When an O atom (bonded to 3 Ga; 3.49 Å from the defect) at interstitial H (charge +1; as a hydroxyl; nearest metals Ga at 2.5 Å, In at 2.8 Å, In at 2.9 Å, In at 3.0 Å and In at 3.0 Å) in amorphous InGaZnO4 of low density (4.75 g/cm³) is calculated with r2SCAN meta-GGA (remark: such values missed their lab check; a learned potential made the glass; includes a lasting rearrangement of the glass), the nuclear quadrupole coupling constant C_Q of ¹⁷O is 4.41 MHz and the quadrupolar asymmetry parameter ηQ is 0.10.